Simulation summary

| Compound | Space group | Functional | Remark | Result |
|---|---|---|---|---|
| MoW$_{2}$NbSe$_{8}$ | P-6m2, no. 187 | GFN1-xTB (tight binding) | doubtful: it relaxed to a cell whose proportions differ from the given one's by over 8% | bulk modulus 52 GPa |
| AlGaN2 | P3m1 | PET-MAD-S 1.6 (machine-learned potential) | - | formation energy -1.16 eV/atom |